First-principles data

We ran PBE0 on K3HoSi2O7 (space group P6_3/mcm, no. 193) and found that its energy of formation is -2.82 eV per atom.

When InAl3Te4 (space group Cm) is calculated with HSEsol, the energy of formation is -0.40 eV per atom.

When tribasic sodium phosphate (space group Pmn2_1, no. 31) is calculated with r2SCAN, the energy of formation is -2.37 eV per atom. When Na3PO4 (P-421c) is measured, the formation enthalpy is -1917.4 kJ/mol (298 K).

When KCuZrTe3 (potassium copper zirconium telluride) (space group Cmcm, no. 63) is calculated with r2SCAN, the energy of formation is -0.96 eV per atom.